Task: estimate the GGA-PBE result for antifluorite SnMg₂ (space group #225).
Answer: E_f -0.19 eV per atom
Experiment gives it a formation enthalpy of -76.57 kJ/mol, or -0.2645 eV/atom.

Task: estimate the r²SCAN result for ZnSn₂O₃ (space group #12) (+2% (001) biaxial strain).
Answer: longest center-to-vertex distance in the Sn coordination polyhedron 2.219 Å and out-of-plane strain ε_⊥ for the (001) orientation -0.223 %

Q: What does WC give for a free-standing 2D crystal of MoWSe₄?
A: The conduction band minimum below the vacuum level is 3.79 eV.

Task: estimate the PET-MAD-S 1.6+D3(BJ) (machine-learned potential) result for AlGaAsSb (space group #160).
Answer: bulk modulus K 61 GPa

Task: estimate the GGA-PBE result for ScSn2VO6 (space group P4/mmm) (on the lattice of ScPb2VO6).
Answer: theoretical band gap 0.00 eV

Task: estimate the MACE-MPA-0 (machine-learned potential) result for AlGaIn₂Sb₄ (space group #160).
Answer: c44 17.50 GPa, Hill-averaged Poisson ratio 0.300, Vickers hardness predicted by an empirical model 3.084 GPa, aggregate compressional wave velocity V_P 3.736 km/s, transverse wave speed c_T in a polycrystalline solid 1.996 km/s and elastic Debye temperature θ_D 207.1 K

Q: What does PET-OMAD-S (machine-learned potential) give for η2-CuAl (space group #12) (uniaxial [100] strain of -0.8%)?
A: The strain energy per atom is 0.411 meV atom⁻¹ and the stress along the uniaxial loading direction (positive for tension) is -1.176 GPa.

Task: estimate the PET-OMat-S (machine-learned potential) result for CoPdGeSi (space group Pm).
Answer: wavenumber of the lowest-lying optical phonon at the Brillouin zone centre (negative if imaginary) 96.68 cm⁻¹

Q: What does vdW-DF-cx give for α-quartz SiO₂ (remark: doubtful)?
A: The hole conductivity effective mass (directional harmonic mean) is 3.443 m0.

Task: estimate the GGA-PBEsol result for a free-standing 2D crystal of Al₂ZnSe₄ (in the unit cell of ZnAl₂S₄).
Answer: average nearest-neighbor distance 2.384 Å, height difference Δz between the highest and lowest atoms 9.947 Å and average distance from the Se site to the atoms in its nearest-neighbour shell 2.411 Å

Q: What does DFT-LDA give for klockmannite CuSe?
A: The mean density of states in a window of roughly ±0.4 eV centred on E_F is 0.326 states/eV per atom.

Q: What does GW (G0W0 from PBEsol) give for wurtzite AlP?
A: The theoretical band gap is 2.76 eV.
As measured, AlP (adamantine, F-43m) has a band gap of 2.41 eV (300 K).

Q: What does r²SCAN give for VWN₂ (space group #25)?
A: The E_f is -0.84 eV per atom.

Task: estimate the GGA-PBEsol result for Li₂Na₂OS (space group #160).
Answer: theoretical band gap 2.25 eV

Q: What does GGA-PBE give for BiAgPd₂ (space group #225)?
A: The average volume per atom is 18.6 A^3/atom.

Q: What does GFN1-xTB (tight binding) give for hexagonal BN?
A: The electron band mass is 0.71 m0.

Q: What does PET-OMAD-S (machine-learned potential) give for InTi (space group #123)?
A: The c44 is 83.56 GPa, the Hill-averaged Poisson ratio is 0.271, the aggregate compressional wave velocity V_P is 4.790 km/s, the transverse wave speed c_T in a polycrystalline solid is 2.686 km/s and the elastic Debye temperature θ_D is 336.8 K.

Q: What does GGA-PBE give for InBN₂ (space group #166)?
A: The hole conductivity effective mass (directional harmonic mean) is 0.482 m0.

Task: estimate the GGA-PBEsol result for sphalerite ZnSe (remark: doubtful).
Answer: ε(0) 10.3
Measurements on it find a static permittivity of 9.2 (300 K).

Q: What does HSE06@PBE give for wurtzite CdS?
A: The theoretical band gap is 2.04 eV.
As measured, it has a band gap of 2.4 eV (bulk).

Q: What does GGA-PBE give for cubic PbRbBr₃ (pressure: 6 GPa)?
A: The average volume per atom is 35.1 A^3/atom.

Q: What does GGA-PBEsol give for GeSi₅N₈ (space group #82) (+3% (001) biaxial strain)?
A: The out-of-plane strain ε_⊥ for the (001) orientation is -3.243 %.

Q: What does revPBE give for Al₂Ga₂N₃P (space group #8)?
A: The mean density of states in a window of roughly ±0.2 eV centred on E_F is 0.022 states/eV per atom.

Task: estimate the GGA-PBE result for Ga₂Co₆Y₃ (space group #229).
Answer: E_f -0.32 eV per atom